Calculated properties

## tetragonal FeMnNi2 (#123), Zn at the Ni position (Zn_Ni), 1 in 16
optPBE-vdW results
electronic density of states near the Fermi level (within about 0.4 eV): 1.034 states/eV per atom
net spin magnetic moment per cell: 0.001 μ_B
highest spin moment of any atom: 2.802 μ_B

## PtNi3 (R-3m), (11-20) surface, 3.9 Å film
r²SCAN results
surface energy: 2.20 J/m²

## cubic BeCu3S4 (#215)
GAM results
volume per atom: 17.6 Å³/atom

## AgCd (Pm-3m), (110) surface, 14.1 Å film
r²SCAN results
remark: doubtful: the cells may differ in a second way, such as a distortion that only some of them made, so their differences needn't come from the stated change
work function φ: 4.33 eV

## hexagonal MoNb2S8V (#187)
rVV10 results
electronic density of states near the Fermi level (within about 0.4 eV): 0.479 states/eV per atom
spin polarization near the Fermi level: -8.33 %
polycrystalline shear modulus in the Voigt-Reuss-Hill approximation: 25.33 GPa
Hill Young's modulus EH: 65.44 GPa
second-order elastic constant C11: 172.6 GPa
second-order elastic constant C12: 56.90 GPa

## rhombohedral N5Ti2V2Zr (#166), C at the N position (C_N) (next to 6 V), 1 in 20
r²SCAN results
substitutional energy: 0.98 eV

## monoclinic NiPtZn3(001) slab (#15), 8.6 Å film
r²SCAN results
surface energy: 1.34 J/m²

## tetragonal ordered In0.25Ga0.5Al0.25Sb (#121), neutral In-on-Al antisite defect (In_Al), 32-atom cell
HISS+SOC results
computed widest band gap in the vicinity of the Fermi level: 0.788 eV
computed ε(lowest unoccupied) − ε(highest occupied): 0.788 eV